formula; symmetry; method; result
Sr3MgRh3; Cmcm; r2SCAN; "unscreened intraband plasma energy 2.41 eV; unscreened plasma energy (minimum over polarisation directions) 1.80 eV; lowest plasmon frequency 6.80 eV; opaque-surface solar absorptance α_sol 49 %; visible light transmittance of a 10 nm film 29 %; spectral extent of optical hyperbolicity 0.00 eV"
ScIn; No. 123; r2SCAN; "unscreened intraband plasma energy 4.05 eV; unscreened plasma energy (minimum over polarisation directions) 3.81 eV; lowest plasmon frequency 13.03 eV; opaque-surface solar absorptance α_sol 47 %; visible light transmittance of a 10 nm film 26 %; spectral extent of optical hyperbolicity 0.00 eV"
Y6Ru5Zn; No. 65; r2SCAN; "unscreened intraband plasma energy 4.13 eV; unscreened plasma energy (minimum over polarisation directions) 3.91 eV; lowest plasmon frequency 11.37 eV; plasmonic quality factor −ε1/ε2 at 633 nm 0.33; opaque-surface solar absorptance α_sol 40 %; visible light transmittance of a 10 nm film 36 %"
Ba2CaPt9; No. 166; r2SCAN; "unscreened intraband plasma energy 3.07 eV; unscreened plasma energy (minimum over polarisation directions) 2.38 eV; plasmonic quality factor −ε1/ε2 at 633 nm 0.26; opaque-surface solar absorptance α_sol 40 %; visible light transmittance of a 10 nm film 24 %; spectral extent of optical hyperbolicity 0.00 eV"
Mg3Cu8Sn; No. 160; r2SCAN; "unscreened intraband plasma energy 5.21 eV; unscreened plasma energy (minimum over polarisation directions) 5.06 eV; lowest plasmon frequency 12.70 eV; plasmonic quality factor −ε1/ε2 at 633 nm 0.57; opaque-surface solar absorptance α_sol 28 %; visible light transmittance of a 10 nm film 23 %"
Sc2Mg2PtAuZn2; No. 115; r2SCAN; "unscreened intraband plasma energy 5.41 eV; lowest plasmon frequency 12.81 eV; plasmonic quality factor −ε1/ε2 at 633 nm 0.82; opaque-surface solar absorptance α_sol 35 %; visible light transmittance of a 10 nm film 47 %; spectral extent of optical hyperbolicity 0.00 eV"
Sc2Cu3Ga4; Cmce; r2SCAN; "unscreened intraband plasma energy 3.81 eV; unscreened plasma energy (minimum over polarisation directions) 3.37 eV; lowest plasmon frequency 14.48 eV; plasmonic quality factor −ε1/ε2 at 633 nm 0.50; opaque-surface solar absorptance α_sol 37 %; visible light transmittance of a 10 nm film 31 %"
PrNi2In; No. 51; r2SCAN; "unscreened intraband plasma energy 3.67 eV; unscreened plasma energy (minimum over polarisation directions) 3.18 eV; lowest plasmon frequency 12.39 eV; plasmonic quality factor −ε1/ε2 at 633 nm 0.11; opaque-surface solar absorptance α_sol 39 %; visible light transmittance of a 10 nm film 24 %"
La4RuBi2; I4/mmm; r2SCAN+rVV10; "unscreened intraband plasma energy 2.93 eV; unscreened plasma energy (minimum over polarisation directions) 2.45 eV; lowest plasmon frequency 10.63 eV; opaque-surface solar absorptance α_sol 53 %; visible light transmittance of a 10 nm film 29 %; spectral extent of optical hyperbolicity 0.00 eV"
V2WRu; No. 225; r2SCAN; "unscreened intraband plasma energy 3.59 eV; lowest plasmon frequency 11.64 eV; opaque-surface solar absorptance α_sol 32 %; visible light transmittance of a 10 nm film 11 %; mean imaginary part of the interband dielectric function from 800 to 2500 nm 96"
TbRuGe; No. 62; r2SCAN; "unscreened intraband plasma energy 2.88 eV; unscreened plasma energy (minimum over polarisation directions) 2.07 eV; lowest plasmon frequency 16.72 eV; opaque-surface solar absorptance α_sol 49 %; visible light transmittance of a 10 nm film 29 %; spectral extent of optical hyperbolicity 0.00 eV"
BaScSb; No. 139; r2SCAN+rVV10; "unscreened intraband plasma energy 1.76 eV; unscreened plasma energy (minimum over polarisation directions) 0.76 eV; lowest plasmon frequency 10.99 eV; opaque-surface solar absorptance α_sol 65 %; visible light transmittance of a 10 nm film 40 %; spectral extent of optical hyperbolicity 0.00 eV"
YPdTl; No. 189; r2SCAN; "unscreened intraband plasma energy 3.62 eV; unscreened plasma energy (minimum over polarisation directions) 2.74 eV; lowest plasmon frequency 11.30 eV; opaque-surface solar absorptance α_sol 44 %; visible light transmittance of a 10 nm film 24 %; spectral extent of optical hyperbolicity 0.00 eV"
Y2CoAl; No. 123; r2SCAN; "unscreened intraband plasma energy 3.33 eV; unscreened plasma energy (minimum over polarisation directions) 1.56 eV; lowest plasmon frequency 13.01 eV; opaque-surface solar absorptance α_sol 48 %; visible light transmittance of a 10 nm film 23 %; spectral extent of optical hyperbolicity 0.09 eV"
Nb5GaSn2; No. 140; r2SCAN; "unscreened intraband plasma energy 2.93 eV; unscreened plasma energy (minimum over polarisation directions) 2.45 eV; lowest plasmon frequency 19.62 eV; opaque-surface solar absorptance α_sol 43 %; visible light transmittance of a 10 nm film 21 %; spectral extent of optical hyperbolicity 0.00 eV"
TiTa2Nb; No. 216; r2SCAN; "unscreened intraband plasma energy 7.10 eV; lowest plasmon frequency 13.84 eV; plasmonic quality factor −ε1/ε2 at 633 nm 0.21; opaque-surface solar absorptance α_sol 35 %; visible light transmittance of a 10 nm film 34 %; mean imaginary part of the interband dielectric function from 800 to 2500 nm 27"
Pd2Cu2Sb; No. 166; r2SCAN; "unscreened intraband plasma energy 6.86 eV; unscreened plasma energy (minimum over polarisation directions) 5.79 eV; lowest plasmon frequency 13.29 eV; plasmonic quality factor −ε1/ε2 at 633 nm 0.70; opaque-surface solar absorptance α_sol 34 %; visible light transmittance of a 10 nm film 46 %"
ScNi3Al2; No. 191; r2SCAN; "unscreened intraband plasma energy 5.29 eV; unscreened plasma energy (minimum over polarisation directions) 3.58 eV; lowest plasmon frequency 17.17 eV; plasmonic quality factor −ε1/ε2 at 633 nm 0.42; opaque-surface solar absorptance α_sol 38 %; visible light transmittance of a 10 nm film 35 %"
LaNiIr; No. 187; r2SCAN; "unscreened intraband plasma energy 1.80 eV; unscreened plasma energy (minimum over polarisation directions) 1.65 eV; lowest plasmon frequency 9.94 eV; plasmonic quality factor −ε1/ε2 at 633 nm 0.03; opaque-surface solar absorptance α_sol 42 %; visible light transmittance of a 10 nm film 17 %"
ScNi7; P-6m2; r2SCAN; "unscreened intraband plasma energy 3.77 eV; unscreened plasma energy (minimum over polarisation directions) 3.37 eV; lowest plasmon frequency 10.71 eV; plasmonic quality factor −ε1/ε2 at 633 nm 0.56; opaque-surface solar absorptance α_sol 34 %; visible light transmittance of a 10 nm film 28 %"
MgCu4ZnIn2; No. 123; r2SCAN; "unscreened intraband plasma energy 7.76 eV; unscreened plasma energy (minimum over polarisation directions) 7.31 eV; lowest plasmon frequency 12.55 eV; plasmonic quality factor −ε1/ε2 at 633 nm 0.25; opaque-surface solar absorptance α_sol 28 %; visible light transmittance of a 10 nm film 15 %"
Y3V2N6; No. 139; r2SCAN; "unscreened intraband plasma energy 2.85 eV; unscreened plasma energy (minimum over polarisation directions) 1.05 eV; lowest plasmon frequency 12.97 eV; opaque-surface solar absorptance α_sol 64 %; visible light transmittance of a 10 nm film 37 %; spectral extent of optical hyperbolicity 0.60 eV"
Ca3Ni4Al7; C2/m; r2SCAN; "unscreened intraband plasma energy 3.68 eV; unscreened plasma energy (minimum over polarisation directions) 2.30 eV; lowest plasmon frequency 14.30 eV; plasmonic quality factor −ε1/ε2 at 633 nm 0.43; opaque-surface solar absorptance α_sol 34 %; visible light transmittance of a 10 nm film 25 %"
BaCuSnSb; No. 63; r2SCAN+rVV10; "unscreened intraband plasma energy 3.93 eV; unscreened plasma energy (minimum over polarisation directions) 1.88 eV; lowest plasmon frequency 11.41 eV; plasmonic quality factor −ε1/ε2 at 633 nm 0.21; opaque-surface solar absorptance α_sol 43 %; visible light transmittance of a 10 nm film 33 %"